Computed values

When interstitial Fe in beta-Ga2O3 in C2/m (charge +3, 5 unpaired electrons, no free-carrier scattering, 1e20 defects/cm³, averaged over directions) is calculated with PBEsol (partly with r2SCAN force constants) + T-matrix and Boltzmann transport (remark: the same calculation in r2SCAN missed its lab check on dopants that give free carriers; the defect's scattering is probably a little low; leaves out scattering by the defect's spin or reorientation; rough, as a distortion around the defect is nearly unstable), the lattice thermal conductivity at 200 K is 15.2 W/(m K), the lattice thermal conductivity at 400 K is 8.61 W/(m K) and the lattice thermal conductivity at 600 K is 6.20 W/(m K).

We ran LC-ωPBE-D3(BJ)/SMD//B3LYP-D4 on the aqueous cleavage of the Si-H bond of Si(OSiH3)(SiH3)2-H (a cluster model of silicon's native oxide) by OH⁻ with N(CH3)4⁺ (3 further explicit waters, etchant at 1 mol/L, its parts already together, associative path) (remark: this method missed its lab check; the change with temperature is unreliable; rough, as its top isn't a saddle) and found that its log10 of the Eyring rate per bond in s⁻¹ (80 °C, 1 mol/L of preassociated etchant) is 5.0.

We ran r2SCAN on HSE06 geometries on a W-on-Hf substitution paired with a Lu-on-Hf substitution in monoclinic hafnium oxide in P2<sub>1</sub>/c (charge -1, spin 1, about C1 symmetry, nucleus: Hf with 7 O at 2.04 to 2.24 Å, 3.4 Å from the atom with the most spin) and found that its net spin on the atom (in its Voronoi cell) is 0.005 electrons.

When a Zn atom (bonded to 4 O; 3.11 Å from the defect) at an O vacancy with one H 3.9 Å away (charge -1; as H on metal; the missing O was bonded to 2 Ga and 1 Zn; the metals nearest to the vacant site are Zn at 1.2 Å, Ga at 1.8 Å, Ga at 2.2 Å, Zn at 3.1 Å and Zn at 3.6 Å) in amorphous In-Ga-Zn oxide (In:Ga:Zn = 1:3:2) is calculated with r2SCAN meta-GGA (remark: such values missed their lab check; a learned potential made the glass; metals trap two of the electrons, and in HSE06 such forms are almost never as stable as charge +1; includes a lasting rearrangement of the glass), the quadrupole coupling C_Q of ⁶⁷Zn is 27.8 MHz and the field-gradient asymmetry η is 0.86.

We ran TASK on r2SCAN+rVV10 geometries on the TiN/AlN/TiN stack in short circuit ((0001)-oriented wurtzite film, Ti-terminated (111) electrodes) (8 cation planes thick, rock-salt TiN strained to fit the film, abrupt single-domain model, with 1/3 N removed for each outermost cation at its top interface, at the bottom electrode) (remark: the same calculation in r2SCAN+rVV10 missed its lab check; sensitive to spin; includes any change in the interface's bonding) and found that its change in the electron barrier on polarization switching (pointing away from the electrode minus toward it) is -0.53 eV.

We ran DFT (PBEsol) on a 2-atom Ir cluster on Ge(100)-(2×1):H with one H on each dimer atom (best structure found, including reacted configurations) (remark: the same calculation in r2SCAN+rVV10 missed its lab check; it reacts with the surface, and a lower structure may well be missing) and found that its binding energy per atom against isolated adatoms (positive if bound) is 0.58 eV and its energy per atom relative to the bulk metal is 1.14 eV.

When oxygen vacancy in amorphous mixed Ga–Zn oxide, metal ratio Ga:Zn = 1:5 (150-atom supercell, sample 6) is calculated with HISS + transition-state theory with r2SCAN prefactors (remark: a learned potential made the glass; not checked against measurements; corrected for the glass's own relaxation), the log10 of the defect's diffusivity in cm²/s (charge +2, at 100 °C) is -22.5, the log10 of the defect's diffusivity in cm²/s (charge +2, at 200 °C) is -17.5, the log10 of the defect's diffusivity in cm²/s (charge +2, at 300 °C) is -14.3 and the log10 of the defect's diffusivity in cm²/s (charge +2, at 400 °C) is -12.0.

When an O atom (bonded to 1 In and 3 Zn; 3.31 Å from the defect) at an O vacancy with one H 3.4 Å away (charge -1; as H on metal; the missing O was bonded to 3 In and 1 Zn; the metals nearest to the vacant site are In at 1.7 Å, In at 2.0 Å, In at 2.4 Å, In at 2.5 Å and Zn at 3.7 Å) in amorphous indium-zinc oxide (5:1 In:Zn) is calculated with r2SCAN meta-GGA (remark: such values missed their lab check; a learned potential made the glass; the structure isn't a minimum in HSE06; it may ionize in a larger cell; metals trap two of the electrons, and in HSE06 such forms are almost never as stable as charge +1), the quadrupole coupling C_Q of ¹⁷O is 2.29 MHz and the field-gradient asymmetry η is 0.66.

When the reaction W-O + H2S → W-SH + H-O of one molecule with one W-O bond in a-WO<sub>3</sub> (at one 1.7 Å bond picked for a low product, with the attacked W bonded to 4 O, and the leaving O to 1 W, at the transition state) is calculated with r2SCAN+rVV10 (remark: a learned potential made the glass; its cells are open ones, with large voids; the attacked bond doesn't fully break), the imaginary wavenumber with the rest of the glass held still is 1187 cm-1, the distance from the attacked W to the leaving O is 1.79 Å, the distance from the attacked W to the molecule's S is 2.63 Å, the distance from the molecule's S to the transferred H is 1.61 Å and the distance from the leaving O to the transferred H is 1.27 Å.

When an In atom (with a share of the trapped electrons; neighbours O at 2.05, 2.13, 2.14 and 2.35 Å; nearest metal Ga at 3.27 Å; 1.92 Å from the defect) at an O vacancy (charge 0; the missing O was bonded to 2 In and 1 Ga; nearest metals In at 1.9 Å, In at 2.1 Å, Ga at 2.2 Å, In at 3.6 Å and In at 3.6 Å) in amorphous indium-gallium oxide (2:1 In:Ga) is calculated with HSE06 ΔSCF on r2SCAN geometries (remark: not checked against measurements; a learned potential made the glass; it may ionize in a larger cell), the core-level In 3d binding-energy shift (relative to its element's mean in the defect-free film) is -0.94 eV.

When N replacing O, plus added H, near the interface of an amorphous Al<sub>2</sub>O<sub>3</sub> layer on amorphous InGa<sub>3</sub>Zn<sub>2</sub>O<sub>8</sub> (in the amorphous InGa<sub>3</sub>Zn<sub>2</sub>O<sub>8</sub>, 0.2 Å away from interface 1) is calculated with HISS (remark: one site in one model; a metastable level in HSE06; the passivant doesn't stay bonded at the defect; includes a wider rearrangement of the stack; an unsure charge correction; its depth differs with its charge; the same calculation in HSE06 missed its lab check), the transition level above valence band of amorphous InGa3Zn2O8 (+6/+5) is 2.45 eV.

When an O-site vacancy paired with a S-on-O substitution in wurtzite zinc oxide (charge +1, spin 1/2, about Cs symmetry, nucleus: S with 4 Zn at 2.24 to 2.30 Å, part of the defect, 2.24 Å from the atom with the most spin) is calculated with HSE06 hybrid DFT (remark: this charge is never the stable one; the isotropic part lacks core polarization), the principal ³³S hyperfine value (smallest in size) is 14.3 MHz, the principal ³³S hyperfine value (middle in size) is 14.3 MHz and the principal ³³S hyperfine value (largest in size) is 29.2 MHz.

When an O interstitial paired with a Ta-on-Zr substitution in monoclinic zirconia (charge 0, spin 1/2, about C1 symmetry, nucleus: Zr with 7 O at 2.06 to 2.30 Å, 3.12 Å from the atom with the most spin) is calculated with r2SCAN on HSE06 geometries (remark: this charge is never the stable one; the sign means little, as η is near 1), the quadrupole coupling eQVzz/h of ⁹¹Zr is 22.4 MHz.

We ran LAK with a full core hole on r2SCAN geometries on an O atom (neighbours Zn at 1.91 Å (which has 4 O), Zn at 1.92 Å (4 O), Zn at 2.10 Å (5 O), In at 2.18 Å (6 O)) in amorphous In-Zn oxide (In:Zn = 1:5) (defect-free, quenched sample 4, 1 eV broadening, energy scale calibrated to ZnO's measured peak) (remark: not checked against measurements; a learned potential made the glass) and found that its peak cross-section of the O K-edge absorption (1st of 3 peaks) is 1.09 Mb, its peak cross-section of the O K-edge absorption (2nd of 3 peaks) is 0.52 Mb and its peak cross-section of the O K-edge absorption (3rd of 3 peaks) is 0.46 Mb.

When a Mg-on-Al substitution paired with a Cl-on-O substitution in corundum (alumina) (charge +1, spin 1/2, about C1 symmetry, nucleus: Al with 5 O at 1.77 to 2.02 Å and 1 Cl at 2.26 Å, 2.02 Å from the atom with the most spin) is calculated with HSE06 hybrid DFT (remark: this charge is never the stable one; the isotropic part lacks core polarization), the principal ²⁷Al hyperfine value (smallest in size) is -8.29 MHz, the principal ²⁷Al hyperfine value (middle in size) is -10.5 MHz and the principal ²⁷Al hyperfine value (largest in size) is -10.9 MHz.

We ran rev-vdW-DF2 on the reaction Rh(Me-amd)(CO)2* → Rh(CO)2* + Me-amd* on Rh(111) precovered with 5.1 C2H5 per nm² (1.57 nm² cell, Me-amd: N,N'-dimethylacetamidinate) (remark: this method missed its lab check on clean surfaces' barriers; any barrier to entering the layer is left out; no saddle, and the path may rise further) and found that its energy of the proposed path's top relative to the gas-phase reactant is -0.25 eV.